{"formula": "Nb2C(01−11) with a NiAl(110) overlayer", "xc": "r2SCAN+rVV10", "reversible work per unit area to separate the interface into two free surfaces [J m-2]": 3.30, "work of adhesion (limited to the metal's work of cohesion) [J m-2]": 3.30, "Young's contact angle [°]": 49, "vertical distance across the interface [Å]": 2.05}
{"formula": "R-3m SrCN2(01-12) on P-3m1 MgBr2(0001)", "xc": "r2SCAN+rVV10", "work per unit area to separate the interface into two free surfaces [J m-2]": 0.21, "shortest interatomic distance across the interface [Å]": 3.24, "interface dipole (ID) [eV]": 0.07}
{"formula": "CuS(0001) with a NiSi2(111) overlayer", "xc": "r2SCAN+rVV10", "work per unit area to separate the interface into two free surfaces [J m-2]": 1.79, "shortest interatomic distance across the interface [Å]": 2.29, "junction contact potential [eV]": -1.05}
{"formula": "AlInAs2(112) [zincblende (110)] with a PtTe(0001) overlayer", "xc": "r2SCAN+rVV10", "remark": "this method failed a lab check: work of separation", "work per unit area to separate the interface into two free surfaces [J m-2]": 0.39}
{"formula": "R-3m GeSb2Te4(0001) on R-3m YOF(0001)", "xc": "r2SCAN+rVV10", "work per unit area to separate the interface into two free surfaces [J m-2]": 0.24, "shortest interatomic distance across the interface [Å]": 3.20, "interface dipole (ID) [eV]": -0.09}
{"formula": "MgF2(100) with a MgTe(10-10) overlayer", "xc": "r2SCAN+rVV10", "work per unit area to separate the interface into two free surfaces [J m-2]": 0.42, "shortest interatomic distance across the interface [Å]": 2.00, "interface dipole (ID) [eV]": 0.17}
{"formula": "Amm2 BaTiO3(010) on R-3m Bi2Te3(0001)", "xc": "r2SCAN+rVV10", "work per unit area to separate the interface into two free surfaces [J m-2]": 0.33, "shortest interatomic distance across the interface [Å]": 3.20, "interface dipole (ID) [eV]": -0.11}
{"formula": "Mg3BN3(10-10) with a Ta(110) overlayer", "xc": "r2SCAN+rVV10", "remark": "this method failed a lab check: work of separation", "work per unit area to separate the interface into two free surfaces [J m-2]": 2.14}
{"formula": "Pm-3m CoGa(110) on P6/mmm LaZn5(10-10)", "xc": "r2SCAN+rVV10", "work per unit area to separate the interface into two free surfaces [J m-2]": 2.82, "shortest interatomic distance across the interface [Å]": 2.36, "junction contact potential [eV]": 0.94}
{"formula": "CuInTe2(001) with a LaCd(100) overlayer", "xc": "r2SCAN+rVV10", "remark": "this method failed a lab check: work of separation", "work per unit area to separate the interface into two free surfaces [J m-2]": 2.43}
{"formula": "AlInP2(100) [zincblende (110)] with a Sr2NBr(10-14) overlayer", "xc": "r2SCAN+rVV10", "work per unit area to separate the interface into two free surfaces [J m-2]": 1.40, "shortest interatomic distance across the interface [Å]": 1.73, "interface dipole (ID) [eV]": -1.90}
{"formula": "Ti(0001) on K-ended KMgF3(001) (cubic perovskite structure)", "xc": "r2SCAN+rVV10", "remark": "the interface didn't stay intact; this method failed a lab check: a work of adhesion's change between two substrates", "reversible work per unit area to separate the interface into two free surfaces [J m-2]": 0.44, "work of adhesion (limited to the metal's work of cohesion) [J m-2]": 0.44, "Young's contact angle [°]": 145}
{"formula": "Pd-terminated PdCoO2(0001) with an Au(001) overlayer", "xc": "r2SCAN+rVV10", "reversible work per unit area to separate the interface into two free surfaces [J m-2]": 3.48, "work of adhesion (limited to the metal's work of cohesion) [J m-2]": 2.79, "Young's contact angle [°]": 0, "vertical distance across the interface [Å]": 2.23}
{"formula": "Fm-3m SnTe(100) on F-43m InP(110)", "xc": "r2SCAN+rVV10", "work per unit area to separate the interface into two free surfaces [J m-2]": 0.50, "shortest interatomic distance across the interface [Å]": 2.65, "interface dipole (ID) [eV]": -0.18}
{"formula": "P63/mmc BN(0001) on F-43m YPtSb(110)", "xc": "r2SCAN+rVV10", "work per unit area to separate the interface into two free surfaces [J m-2]": 0.40, "shortest interatomic distance across the interface [Å]": 3.19, "interface dipole (ID) [eV]": -0.77}
{"formula": "Bi2Te2Se(0001) with an YPt3(111) overlayer", "xc": "r2SCAN+rVV10", "remark": "this method failed a lab check: work of separation", "work per unit area to separate the interface into two free surfaces [J m-2]": 1.21}